Simulation summary

- In₂ZrBr₄Cl₂ in C2/m, no. 12: r²SCAN+rVV10 chlorine 3p occupation number per atom 5.4, occupied Cl 3p band centre relative to the VBM -2.65 eV
- Pd₂InTe in P2₁/c, no. 14: r2SCAN meta-GGA palladium 4d occupation number per atom 9.3, palladium 4d band centre (filled states only, Fermi level at zero) -3.10 eV, indium 5s occupation number per atom 1.2, indium 5s band centre (filled states only, Fermi level at zero) -5.70 eV, indium 5p occupation number per atom 1.8, indium 5p band centre (filled states only, Fermi level at zero) -3.30 eV
- Ag4NiF6 in P4/mnc: r²SCAN+U silver 4d occupation number per atom 9.9, occupied Ag 4d band centre relative to the VBM -1.01 eV, nickel 3d occupation number per atom 8.2, occupied Ni 3d band centre relative to the VBM -2.52 eV, fluorine 2p occupation number per atom 5.7, occupied F 2p band centre relative to the VBM -3.59 eV
- CuC₅N₂H₅I in P-1, no. 2: r²SCAN+rVV10 hydrogen 1s occupation number per atom 0.6, occupied H 1s band centre relative to the VBM -6.61 eV, iodine 5p occupation number per atom 5.5, occupied I 5p band centre relative to the VBM -2.79 eV
- RbLiInI3 in P21/m: r²SCAN+rVV10 rubidium 4p occupation number per atom 6.0, occupied Rb 4p band centre relative to the VBM -10.68 eV, indium 5s occupation number per atom 1.9, occupied In 5s band centre relative to the VBM -2.56 eV, indium 5p occupation number per atom 1.0, iodine 5p occupation number per atom 5.5
- YSc12Al3 in P4/mmm: r2SCAN meta-GGA yttrium 4d occupation number per atom 2.4, yttrium 4d band centre (filled states only, Fermi level at zero) -1.01 eV, scandium 3d occupation number per atom 1.8, scandium 3d band centre (filled states only, Fermi level at zero) -1.01 eV, aluminum 3p occupation number per atom 2.8, aluminum 3p band centre (filled states only, Fermi level at zero) -1.86 eV
- Cu₃Ag in P4/nmm, no. 129: r2SCAN meta-GGA copper 3d occupation number per atom 9.8, copper 3d band centre (filled states only, Fermi level at zero) -2.90 eV, silver 4d occupation number per atom 9.9, silver 4d band centre (filled states only, Fermi level at zero) -5.06 eV
- KCdRhF₆ in Imma, no. 74: r2SCAN meta-GGA potassium 3p occupation number per atom 6.0, occupied K 3p band centre relative to the VBM -12.74 eV, cadmium 4d occupation number per atom 9.9, occupied Cd 4d band centre relative to the VBM -6.69 eV, rhodium 4d occupation number per atom 7.0, occupied Rh 4d band centre relative to the VBM -1.96 eV